YPdAgIn (space group #216)
functional: r²SCAN
C11: 123 GPa
C12: 85.5 GPa
C44: 28.9 GPa

Tl2RuCl4F2 (space group #12)
functional: r²SCAN+rVV10
first-neighbor distance r(Ru–F): 1.89 Å
first-neighbor distance r(Ru–Cl): 2.35 Å
first-neighbor distance r(Tl–F): 2.90 Å

Sr2CoCuSn4 (space group #38)
functional: r²SCAN
plasma energy ħω_p: 2.45 eV
rms Fermi velocity ⟨v_F²⟩^(1/2): 3.80 ×10⁵ m/s
ρ0λ product: 33.8 ×10⁻¹⁶ Ω m²
plasma frequency along the direction where it is lowest: 1.37 eV
maximum Drude plasma frequency: 2.98 eV
resistivity scaling figure of merit ρλ for the best axis: 23.1 ×10⁻¹⁶ Ω m²

Pd4Pt2Zn (space group #12)
functional: r²SCAN
number of electrons in occupied 4d states per Pd atom: 9.3
band center ε_4d − EF of occupied Pd states: -2.66 eV
number of electrons in occupied 5d states per Pt atom: 9.0
band center ε_5d − EF of occupied Pt states: -3.05 eV
number of electrons in occupied 3d states per Zn atom: 10
band center ε_3d − EF of occupied Zn states: -6.95 eV

BaIrCu2 (space group #166)
functional: r²SCAN
product of resistivity and electron mean free path along the least favourable axis: 57.3 ×10⁻¹⁶ Ω m²

TiPdSb (space group F-43m)
functional: r²SCAN
magnetization M: 0.0 μB per atom

PrOsH5 (space group #63)
functional: r²SCAN shifted to the HSE06 gap
remark: 4f levels left out
computed offset of the absorption onset above the band gap: 0.05 eV
E_onset (direct absorption, α = 10/μm): 2.61 eV
α_dir(589 nm): 0.00 per μm
limiting efficiency of a 0.5-micrometre-thick solar cell based on the direct absorption spectrum: 11.5 %

Sr6CuSb2 (space group P-62m)
functional: r²SCAN+rVV10
rigidity modulus: 18.1 GPa
tensile modulus: 45.0 GPa
Poisson's ratio ν: 0.24
calculated density: 4.26 g cm⁻³
bulk modulus under hydrostatic loading: 28.8 GPa
universal anisotropy index A^U: 0.07

Sr4TiN4 (space group #2)
functional: r²SCAN
mean net atomic charge of Sr from Bader analysis: 1.41 e
mean net atomic charge of Ti from Bader analysis: 1.90 e
mean net atomic charge of N from Bader analysis: -1.88 e

Sc2Pt2In3Ge (space group #8)
functional: r²SCAN
Sc 3d partial density of states at the Fermi level per eV per Sc atom: 0.48
Pt 5d partial density of states at the Fermi level per eV per Pt atom: 0.11
In 5s partial density of states at the Fermi level per eV per In atom: 0.013
In 5p partial density of states at the Fermi level per eV per In atom: 0.16
Ge 4s partial density of states at the Fermi level per eV per Ge atom: 0.022
Ge 4p partial density of states at the Fermi level per eV per Ge atom: 0.12

C14H11NO3S (space group #2)
functional: HSE
computed smallest direct band-gap energy Eg,dir: 3.42 eV
computed band gap with SOC: 3.37 eV

La5Y2In (space group #42)
functional: r²SCAN
volume-normalised absorption cross-section of a small spherical particle in water over 400–700 nm: 17 μm²/μm³
volume-normalised absorption cross-section of a small spherical particle in water over 700–1350 nm: 3.9 μm²/μm³

BaPbTeO6 (space group #149)
functional: r²SCAN
bandgap (r2SCAN, SOC not included): 2.37 eV

Li2TlCoO4 (space group #121)
functional: r²SCAN+U
unsigned quadrupole coupling constant (QCC) of O: 4.49 MHz
highest nuclear quadrupole resonance frequency of oxygen: 1.27 MHz

AgCuMgF6 (space group #163)
functional: r²SCAN
formation energy relative to the convex hull: 26 meV per atom
cohesive energy per atom: 3.84 eV/atom
calculated density: 4.50 g cm⁻³

Mn2Ga2Se5 (space group #164)
functional: r²SCAN+rVV10
C11: 95.9 GPa
C12: 37.4 GPa
C13: 17.5 GPa
C33: 57.2 GPa
C44: 14.1 GPa
C14: 1.2 GPa

TlCeGeS4 (space group #2)
functional: r²SCAN+rVV10
computed smallest direct band-gap energy Eg,dir: 0.86 eV
computed band gap with SOC: 0.79 eV

Ti8MnCu3 (space group #123)
functional: r²SCAN
interband contribution to ε2 at 3 eV: 12
interband contribution to ε2 at 5 eV: 6.9

RbK2AgF6 (space group #14)
functional: r²SCAN
first-neighbor distance r(Ag–F): 2.07 Å
first-neighbor distance r(K–F): 2.62 Å
first-neighbor distance r(Rb–F): 2.66 Å

LiAc2PdO6 (space group #14)
functional: r²SCAN
number of electrons in occupied 4d states per Pd atom: 7.7
band center ε_4d − EF of occupied Pd states: -4.32 eV
number of electrons in occupied 6d states per Ac atom: 1.0
band center ε_6d − EF of occupied Ac states: -2.47 eV
number of electrons in occupied 5f states per Ac atom: 0.4
band center ε_5f − EF of occupied Ac states: -2.19 eV

CaLu2O4 (space group #227)
functional: r²SCAN
ΔHf: -3.6 eV/atom

CeBi2O4Te (space group P4/mmm)
functional: r²SCAN+U
number of electrons in occupied 5p states per Te atom: 4.7
band center ε_5p − EF of occupied Te states: -1.89 eV

Ti2NiPt2CuAl2 (space group #115)
functional: r²SCAN
fractional change in magnetic moment per fractional change in volume: 6.71
bulk modulus under hydrostatic loading: 185 GPa

MnHf3Se8 (space group #166)
functional: r²SCAN+rVV10
number of electrons in occupied 3d states per Mn atom: 5.3
band center ε_3d − EF of occupied Mn states: -3.46 eV
number of electrons in occupied 5d states per Hf atom: 2.7
number of electrons in occupied 4p states per Se atom: 4.5
band center ε_4p − EF of occupied Se states: -2.60 eV